When Mg2WO5 in Cmcm is calculated with r2SCAN with the gap of HSE06, with independent particles, the highest principal refractive index at 450 nm is 2.15.

When gallia in Cmc2_1, no. 36 is calculated with r2SCAN with the gap of HSE06, with independent particles, the highest principal refractive index at 450 nm is 1.74.

When Ca3Ga4O9 in Cmm2 is calculated with r2SCAN with the gap of HSE06, with independent particles, the highest principal refractive index at 450 nm is 1.84.

We ran r2SCAN with the gap of HSE06, with independent particles on perovskite potassium tantalum oxide and found that its highest principal refractive index at 450 nm is 2.24.

We ran r2SCAN with the gap of HSE06, with independent particles on cubic SrZrO3 in Pm-3m and found that its highest principal refractive index at 450 nm is 2.03.

When ZrSnO4 in Cmmm is calculated with r2SCAN with the gap of HSE06, with independent particles, the highest principal refractive index at 450 nm is 2.14.

We ran r2SCAN with the gap of HSE06, with independent particles on lanthanum gallium garnet in Ia-3d, no. 230 and found that its highest principal refractive index at 450 nm is 1.98.

We ran r2SCAN with the gap of G0W0@r2SCAN, with independent particles on strontium lanthanum gallate in Cmcm, no. 63 (gap: G0W0, wavelength: 450, height: 90) and found that its highest principal refractive index at 450 nm is 2.00.

When BiInTa2O8 in P-1 is calculated with r2SCAN with the gap of HSE06, with independent particles, the highest principal refractive index at 450 nm is 2.39.

We ran r2SCAN with the gap of HSE06, with independent particles on cristobalite-type boron arsenate and found that its highest principal refractive index at 450 nm is 1.71.

When SBT in I4/mmm, no. 139 is calculated with r2SCAN with the gap of HSE06, with independent particles, the highest principal refractive index at 450 nm is 2.38.